According to optB88-vdW//rev-vdW-DF2, the reaction Rh(MeCp)(chd)* → Rh(chd)* + (MeCp)* on Rh(211) (chd: 1,3-cyclohexadiene) (remark: this method puts whole depositions too far uphill) has a surface reaction energy ΔE, each adsorbate in its own cell of -2.04 eV.
At the HSE06 at r2SCAN's lattice level, a Hf vacancy complexed with a H interstitial defect in baddeleyite-type hafnium oxide (charge -3, C1 symmetry, local vibrational mode: the highest of 2, mainly a stretch of O-H) (remark: rough, as the stretch pulls hard on its neighbours) shows a harmonic vibrational frequency of 3428 cm^-1.
At the GGA-PBEsol level, a single Cu adatom on Ru(0001), with a quarter layer of O in hcp hollows (2×2) (unreacted with the surface) (remark: the same calculation in r2SCAN+rVV10 missed its lab check) shows a binding energy relative to the free atom (positive = bound) of 3.16 eV.
According to GGA-PBEsol, a substitutional Zr impurity at the C site in 3C-silicon carbide (F-43m, no. 216) (charge +2, Zr relaxed off the site, like an interstitial beside a vacancy) (remark: from a small supercell, whose images affect the defect strongly) has an interatomic distance from Zr to each of its 3 nearest C among the neighbours of Zr and of its original site of 2.19 angstrom, a Zr–C stretching force constant for the 3 nearest C atoms among the neighbors of Zr and of its initial site of 10.0 eV/Å², an interatomic distance from Zr to each of its 3 nearest Si among the neighbours of Zr and of its original site of 2.36 angstrom, a Zr–Si stretching force constant for the 3 nearest Si atoms among the neighbors of Zr and of its initial site of 17.3 eV/Å², an interatomic distance between Zr and the 4th nearest of the silicon atoms neighboring it or its starting position of 2.98 angstrom and a Zr–Si bond-stretching force constant (4th closest Si atom among the neighbours of Zr and of its original site) of 1.9 eV/Å².
At the r²SCAN level, an O atom (bonded to 1 Ga and 2 Zn; 3.72 Å from the defect) at an O vacancy holding one H (charge -1; as H on metal; the missing O was bonded to 3 In and 1 Ga; nearest metals Zn at 1.4 Å, In at 1.8 Å, In at 2.3 Å, Ga at 3.0 Å and Ga at 3.5 Å) in a-InGaZnO4 at a low density of 5.53 g/cm³ (remark: not checked against measurements; a learned potential made the glass; metals trap two of the electrons, and in HSE06 such forms are almost never as stable as charge +1; includes a lasting rearrangement of the glass; without the cell's charged background, about 0.2 eV higher per unit of positive charge; with the core hole its sign may differ) shows an O 1s XPS binding energy shift (initial-state approximation) referenced to the mean of all O sites in the defect-free film of -0.24 eV and an initial-state oxygen 1s core-electron binding energy minus that of the same atom without the defect of -0.18 eV.
At the PBEsol on r2SCAN+rVV10 geometries level, rutile-structured TiO2 ((110) film strained 50% of the way to the lattice of IrO2, space group Cmm2, the ideal rutile cell's axes a ≤ b) (remark: not checked against measurements) shows an average Born effective charge of Ti along the a axis of 6.37 e, a ⟨Z*_bb⟩ of Ti of 6.37 e, a mean cc component of the Born effective charge tensor of Ti of 7.11 e, an average Born effective charge of O along the a axis of -3.19 e, a ⟨Z*_bb⟩ of O of -3.19 e and a mean cc component of the Born effective charge tensor of O of -3.55 e.
At the ωB97M-V/SMD//B3LYP-D4 with no outer waters level, aqueous [SbCl4(H2O)]⁻ (distorted square pyramidal, singlet) shows an IAO charge on Sb of 1.24 e, a mean q_IAO per Cl ligand of -0.58 e, an intrinsic atomic orbital (IAO) charge of the aqua ligand of 0.08 e and a highest IAO charge on any H atom of 0.422 e.
At the GGA-PBEsol level, the band of the umbrella of SiH3 bonded to Ge (one mode per cell) at the reacting site after the step SiH3Cl(g) → SiH3* + Cl* (at neighbouring atoms of two dimers in one row (bare Ge and bare Ge)) on otherwise H-covered Si(001)-2×1 (2.4 nm² cell) (remark: not checked against measurements; the product may have lower forms; rough, from few k-points) shows a sum of the two in-plane components of the infrared intensity per cell of 130 km/mol.
At the r2SCAN molecular dynamics level, the recoil ejection of Si from the surface of clean Si0.5Ge0.5(100)-p(2×2) surface with buckled dimers (kick 50° from the outward normal at a random open azimuth to the Si atom, which has 3 Si-Ge bonds to the surface and lies 0.88 Å below the highest atom, 1.22 nm² cell at 0 K, one trajectory after a recoil of 7.029 eV) shows a normal translational energy E_n of Si at time 12.16 fs of 2.85 eV, a normal translational energy E_n of Si at time 22.95 fs of 3.09 eV, a normal translational energy E_n of Si at time 34.53 fs of 2.60 eV, a normal translational energy E_n of Si at time 47.98 fs of 1.62 eV, a normal translational energy E_n of Si at time 64.67 fs of 0.90 eV and a normal translational energy E_n of Si at time 87.41 fs of 0.56 eV.
At the GGA-PBEsol level, the band of the bend of OH bonded to Si (mixed with the Si-O stretch of OH bonded to Si; the lower in wavenumber of 2 such; 3 modes per cell) at the reacting site before the step O-H* + Si(nPr)Cl3 → O-Si(nPr)Cl2* + HCl on α-cristobalite SiO2(101) with 4.9 single silanols per nm² (1.6 nm² cell) (remark: not checked against measurements) shows an out-of-plane IR intensity per cell of 180 km/mol.
At the LAK with a full core hole on r2SCAN geometries level, an O atom (neighbours In at 2.01 Å (which has 5 O), In at 2.08 Å (6 O), In at 2.16 Å (5 O); 2.69 Å from the defect) at an O vacancy (charge +2; the missing O was bonded to 2 In and 2 Zn; nearest metals Zn at 2.2 Å, In at 2.4 Å, In at 2.5 Å, Zn at 2.7 Å and Ga at 3.4 Å) in amorphous multicomponent oxide with In, Ga and Zn cations in a mole ratio of 3:1:1 (remark: such values missed their lab check; a learned potential made the glass) shows an E_onset(with defect) − E_onset(without defect) for the same atom's O K-edge absorption of -0.43 eV and an O K-edge absorption centroid shift relative to the same atom without the defect of 0.00 eV.
According to rev-vdW-DF2, NH3* → NH2* + H* on Ir(111) precovered with 5.8 NH/nm² (1.03 nm² cell) (remark: not checked against measurements) has a surface reaction energy ΔE, each adsorbate in its own cell of 0.32 eV.
At the rev-vdW-DF2 level, CH3N(ads) on TiN(100) with N/Ti termination (remark: this method missed its lab check) shows a formation energy E_f with respect to gaseous CH4, NH3 and H2 of 1.33 eV.
According to r2SCAN+rVV10, wurtzite AlN with B on 25% of the cation sites, with the dopants filling whole columns along c (stress-free, Al36B12N48 cell, single domain) has a frozen-ion piezoelectric constant e33 of -0.46 C m⁻², an e33 (internal-strain contribution) of 1.67 C m⁻² and an elastic stiffness coefficient C33, clamped-ion contribution of 533 GPa.
According to PBEsol + Kubo-Greenwood, site-exchange disorder in palladium monosilicide (Pnma, no. 62) (long-range order parameter 0.75, where 1 is ordered and 0 random, atoms at rest, averaged over directions) (remark: not checked against measurements; a cell changed shape, which a film might not allow) has a residual (zero-temperature) resistivity of 143 μΩ-cm.
At the r²SCAN level, a substitutional Sc impurity at the Ga site complexed with a Ga vacancy in gallium nitride (net spin 2 μB at charge +1 and 3 μB at charge 0) (remark: may be a broken-symmetry spin state; the spin is unsure; the pair isn't bound at some charges; one charge would lose its carrier to a band; this method missed its lab check) shows a (+1/0) donor level above the valence band of -0.07 eV and a (+1/0) donor level below the conduction band of 2.43 eV.
According to transition-state theory on optB88-vdW//r2SCAN+rVV10, the reaction PhCOOH → C7H5O2* + H* (by O-H scission; PhCOOH = benzoic acid) on amorphous Al2O3 surface with an OH density of 7.2 nm⁻² (1.11 nm² cell, gas at 10 Pa) (remark: r2SCAN+rVV10 missed its lab check on sticking probabilities; includes a surface proton's move; one patch of a glass that a learned potential made; other bonds change too; the product can fall back, so it assumes a further step that takes 1 s; the slab has a lower form) has a log10 of the net rate per site in s⁻¹ at 150 °C, for this reaction in the absence of competing ones of 1.3, a log10 of the net rate per site in s⁻¹ at 250 °C, for this reaction in the absence of competing ones of 1.0, a log10 of the net rate per site in s⁻¹ at 350 °C, for this reaction in the absence of competing ones of -0.9 and a log10 of the net rate per site in s⁻¹ at 450 °C, for this reaction in the absence of competing ones of -2.8.
According to ωB97M-V/SMD//B3LYP-D4, aqueous-phase scission of the gallium–phosphorus bond in Ga(OH)2(H2O)-PH2 (a molecular model for GaP) by the HF2⁻ ion (3 further explicit waters, etchant at 1 mol/L, a path on which the metal first binds the new group) (remark: this method missed its lab check; in ωB97M-V/SMD it lies below a neighboring minimum, so is no barrier from that side; includes the metal's uptake of water; the metal may hold too few waters) has a ΔG(TS3, Ga–P cleavage) vs. separated reactants at 25 °C of -11.2 kJ mol⁻¹.
According to BEEF-vdW on rescaled rev-vdW-DF2 geometries, the Cl adatom on Mo(110) (1.8 Cl atoms/nm², most stable site) (remark: the same calculation in rev-vdW-DF2 missed its lab check on pure metals) has an adsorption energy (Cl taken from gaseous HCl minus ½ H2, negative if exothermic) of -1.93 eV.
At the RPBE ΔSCF on r2SCAN+rVV10 geometries level, a C atom (bonded to 3 H and C) of intact adsorbed EtOH on pristine NiSi(010) in the Pnma setting with b as the smallest lattice parameter (coverage 0.89 per nm²) (remark: its lab check passed, but had no case like this; the thin slab distorts; the surface is metastable, as it has a lower form; the hole is probably overscreened in this small cell) shows a C 1s core-level binding energy (CLBE, Fermi-level reference, aligned to one measured peak) of 285.66 eV.
According to r2SCAN+rVV10//rev-vdW-DF2, the surface step WO2Cl2* + Al* → WO2Cl* + AlCl* on the (110) face of tungsten (remark: the same calculation in rev-vdW-DF2 missed its lab check; a pose with a barely broken bond is lower; the barrier may be too low, as DFT didn't follow the whole path) has a reaction barrier referenced to the separately adsorbed reactants of 0.35 eV.
According to GGA-PBEsol, tetragonal P42/nmc Hf0.5Zr0.5O2 with Gd and Ta substituting 3.12% and 3.12% of the cations, respectively (stress-free, one quasi-random Hf15Zr15GdTaO64 cell) (remark: not checked against measurements; the cell is held, and may deform if free) has an ε_∞ (mean) of 5.38.
According to r²SCAN, an O atom (bonded to 1 In, 2 Ga and 1 Zn; 2.51 Å from the defect) at an O vacancy holding one H (charge -1; as H on metal; the missing O was bonded to 1 Ga and 3 Zn; nearest metals Zn at 1.7 Å, Zn at 1.8 Å, Zn at 2.3 Å, Ga at 2.8 Å and In at 3.5 Å) in amorphous multicomponent oxide with In, Ga and Zn cations in a mole ratio of 1:2:1 (remark: not checked against measurements; a learned potential made the glass; metals trap two of the electrons, and in HSE06 such forms are almost never as stable as charge +1; without the cell's charged background, about 0.2 eV higher per unit of positive charge; with the core hole its sign may differ) has an O 1s XPS binding energy shift (initial-state approximation) referenced to the mean of all O sites in the defect-free film of 0.26 eV and an initial-state oxygen 1s core-electron binding energy minus that of the same atom without the defect of 0.65 eV.
At the r2SCAN+rVV10 level, GaN in the flat-layer P6_3/mmc-type hexagonal structure (planarity imposed), 33.3% of cation sites occupied by Sc (clamped to the wurtzite phase's (0001) plane at -3% biaxial strain, one quasi-random Ga32Sc16N48 cell) shows an average volume per cation of 24.87 Å3, a unit-cell c/a ratio of 1.752 and a mean in-plane stress (tensile positive) of -15.9 GPa.